* Ra2HfO4 (I4/mmm), carriers: holes: HSE06 hole mass in HSE06 without spin-orbit coupling, in the lightest direction 0.77 mₑ, hole mass in HSE06 without spin-orbit coupling, in the heaviest direction 1.93 mₑ, assured density-of-states mass of the holes in HSE06 without spin-orbit coupling 3.40 mₑ, complexity factor of the holes in HSE06 without spin-orbit coupling 4.3, assured complexity factor of the holes in HSE06 without spin-orbit coupling 4.3, least vertical distance from the holes' band to the next, near its edge, in HSE06 without spin-orbit coupling 0.00 eV